CaFe2As2 (P-3m1) was studied in r²SCAN, where its cell volume per atom equals 20 A^3/atom.
Within r²SCAN, MgIr2S4 (Fd-3m, #227) is found to have a mass density of 6.82 g/cc, an energy above the convex hull of competing phases of 32 meV per atom and an atomization energy per atom of 4.78 eV/atom.
Within r²SCAN, SrTa2Si4O14 (Pc, #7) is found to have an energy above the convex hull of competing phases of 57 meV per atom and an atomization energy per atom of 6.71 eV/atom.
Within PBEsol, with independent particles, SnTaS2 (P6_3/mmc, #194) (gap: HSE06) is found to have a thickness giving an optical density (OD) of 3 at a wavelength of 193 nm of 47 nm, a thin-film refractive index (n) at λ = 193 nm of 1.76 and an Im(ñ) of the film at 193 nm of 2.29.
Within PBEsol, harmonic, CsCuZrSe3 (Cmcm, #63) is found to have a lowest zone-centre optic phonon wavenumber calculated with PBEsol (negative when imaginary) of 34 1/cm, a highest Γ-point phonon frequency without LO-TO splitting (PBEsol) of 233 1/cm, a PBEsol frequency of the softest cell-doubling mode (negative values denote imaginary modes) of 19 1/cm, a PBEsol minimum phonon frequency ω_min (negative if imaginary, otherwise set to 0) of 0 1/cm, a PBEsol highest phonon frequency ω_max of 245 1/cm and a mean vibrational frequency calculated with the PBEsol functional of 126 1/cm.
Within r²SCAN, tetragonal CsN3 (I4/mcm, #140) is found to have a cell volume per atom of 22 A^3/atom.
Measurements on CuInS2 (I-42d) find a thermal conductivity of 0.037 W/(cm K) (chalcopyrite). Within Boltzmann equation in PET-MAD, on a structure that the potential relaxed and DFT didn't, chalcopyrite CuInS2 (temperature: 300) is found to have a relative coherence contribution to the lattice thermal conductivity at 300 K (BTE, machine-learned potential) of 2.18 %, a fraction of the scattering of heat-carrying phonons arising from four-phonon (4ph) processes at 300 K in a Boltzmann transport calculation with a machine learning interatomic potential (MLIP) of 26.5 %, a mean free path above which phonons carry half of the heat at 300 K (Boltzmann transport, machine-learned potential) of 169.4 nm, a BTE-calculated a-axis lattice thermal conductivity κL at T = 300 K using a machine learning potential (MLP) of 6.56 W/(m·K), a κL along b at 300 K (BTE, MLIP) of 6.56 W/(m·K) and a c-axis phonon thermal conductivity κph at T = 300 K (Boltzmann transport equation, MLFF) of 6.83 W/(m·K).
K4Tl4Al6Si6O24ClF (P23, #195) (temperature: 300) was studied in Boltzmann equation in PET-MAD, on a structure that the potential relaxed and DFT didn't, where its relative coherence contribution to the lattice thermal conductivity at 300 K (BTE, machine-learned potential) equals 50.06 %, its fraction of the scattering of heat-carrying phonons arising from four-phonon (4ph) processes at 300 K in a Boltzmann transport calculation with a machine learning interatomic potential (MLIP) equals 9.3 %, its mean free path above which phonons carry half of the heat at 300 K (Boltzmann transport, machine-learned potential) equals 2.3 nm, its BTE-calculated a-axis lattice thermal conductivity κL at T = 300 K using a machine learning potential (MLP) equals 1.17 W/(m·K), its κL along b at 300 K (BTE, MLIP) equals 1.17 W/(m·K) and its c-axis phonon thermal conductivity κph at T = 300 K (Boltzmann transport equation, MLFF) equals 1.17 W/(m·K).
Within r2SCAN+U, Cu5V2O8 (P-1, #2) (remark: the magnetic order is undecided) is found to have a largest site-resolved magnetic moment of 0.62 μB, a spontaneous magnetization of 0.06 T and a FM stabilisation energy against the most favourable competing order of 0.0 meV per magnetic atom.
Within r2SCAN+rVV10, BaY5P4 (P-3m1) is found to have a highest Γ-point phonon frequency without LO–TO splitting of 318 1/cm, a lowest optic-mode frequency ω_opt,min of 26 1/cm and a vibrational frequency of barium moving in phase with its own copies of 39 1/cm.
Within an independent-particle absorption spectrum (r2SCAN+rVV10, shifted to HSE06's gap), Mg3Ga2Te4 (I4_1/amd, #141) is found to have a calculated optical absorption edge minus bandgap of 0.57 eV, a birefringence at 589 nm of 0.110 and a real part of the complex refractive index at 589 nm of 2.92.
K2MnV2O7 (C2/c, #15) was studied in Boltzmann equation in r2SCAN+rVV10 (remark: without scattering by spins), where its lattice thermal conductivity anisotropy ratio κ_max/κ_min at 300 K (BTE, r2SCAN) equals 1.28, its smallest eigenvalue of the κL tensor at 300 K (r2SCAN-BTE) equals 1.16 W/(m·K) and its average lattice thermal conductivity at 300 K (r2SCAN+rVV10) equals 1.28 W/(m·K).
Within r²SCAN, Ga2Al3SI9 (P-1, #2) is found to have a bulk modulus K of 7 GPa.
monoclinic Dy2O3 (C2/m) was studied in Boltzmann equation in r2SCAN, where its fractional contribution of intermode tunnelling to κph at T = 300 K from the phonon Boltzmann equation in r2SCAN equals 12.19 %, its lattice thermal conductivity anisotropy ratio κ_max/κ_min at 300 K (BTE, r2SCAN) equals 1.37, its smallest eigenvalue of the κL tensor at 300 K (r2SCAN-BTE) equals 3.39 W/(m·K), its ⟨Γ/ω⟩ (phonon BTE, r2SCAN, 300 K) equals 4.05 % and its average lattice thermal conductivity at 300 K (r2SCAN) equals 3.92 W/(m·K).
Within r²SCAN, Hf2Ta2C2AsP (P3m1, #156) is found to have a mass density of 12.14 g/cc, an atomization energy per atom of 7.27 eV/atom and a density of states at the Fermi level of 0.134 per eV per atom.
Within r2SCAN, for the best-conducting or the mean polarisation, BaAg5 (P6/mmm, #191) is found to have a lowest plasmon excitation energy (polarization-averaged or polarized along the best-conducting direction) of 3.37 eV.
Within AMSET without the carriers' screening of phonons (r2SCAN's bands fitted to HSE06's, with spin-orbit coupling), Na2ZnSn4Ge (Cc, #9) (temperature: 600, bands: hse06, carriers: holes, doping: 19) is found to have a S (AMSET, p = 10¹⁹ cm⁻³, T = 600 K) of 348 uV/K, a p-type PF_max (AMSET, 600 K) of 52.2 μW/(cm K²), a maximum p-type power factor along the best axis at 600 K from AMSET of 59.1 μW/(cm K²), a ratio of the maximum p-type power factor along the best axis to the worst-axis power factor at the same carrier concentration (AMSET, 600 K) of 1.5 and a figure of merit zT at 600 K and optimal hole doping, using an assumed value of κl of 1.16.
Within r2SCAN+U, Ti3V2O11 (C2/c, #15) is found to have a ΔHf of -2.8 eV/atom.
Within HSE06 with spin-orbit coupling where it matters, at 300 K, ordered PbI1.5Cl0.5 (Pmn2_1, #31) (carriers: electrons) is found to have an electron density-of-states effective mass (HSE06) of 1.43 m0.
Within perturbation theory (r2SCAN), Ga3PTe3 (Cc, #9) (temperature: 900, bands: hse06, carriers: holes, doping: 19) is found to have an AMSET input high-frequency relative permittivity of 10.5.
Within r²SCAN, Ti2CO (R-3m, #166) is found to have a mass density of 5.14 g/cc, an energy above the convex hull of competing phases of -9 meV per atom, an atomization energy per atom of 6.90 eV/atom and a density of states at the Fermi level of 0.41 per eV per atom.
Within r2SCAN+rVV10, Cd2AuGaTe4 (I-42m) (temperature: 300) is found to have a maximum directional lattice thermal conductivity at 300 K from the Boltzmann transport equation with r2SCAN of 0.65 W/(m·K), a Tr(κL)/3 of the isotopically pure material at 300 K (BTE, r2SCAN functional) of 0.63 W/(m·K), a four-phonon scattering fraction for heat-carrying modes at 300 K from the Boltzmann transport equation with r2SCAN of 37.6 %, a mean free path above which phonons carry half of the heat at 300 K (Boltzmann transport, r²SCAN) of 9.6 nm, an a-axis lattice thermal conductivity at 300 K (r2SCAN, phonon BTE) of 0.65 W/(m·K) and a r2SCAN lattice thermal conductivity κL in the b direction at 300 K from the phonon Boltzmann equation of 0.65 W/(m·K).
Within r2SCAN+U, Ni2O3 (P2/m, #10) is found to have a largest site-resolved magnetic moment of 1.65 μB, a spontaneous magnetization of 0.00 T and a FM stabilisation energy against the most favourable competing order of -62 meV per magnetic atom.
CsNaSn2Sb2 (Pm, #6) was studied in HSE, where its calculated VBM–CBM gap equals 0.8 eV.